At the r²SCAN+U level, CoCuF7 (space group Imma, No. 74) shows an elastic shear modulus of 22.3 GPa, an E of 54.6 GPa, a ν of 0.22, a mass density of 3.67 g/cc, a bulk modulus −V(∂P/∂V) of 14.6 GPa and a universal anisotropy index (5G_V/GR + KV/KR − 6) of 6.7.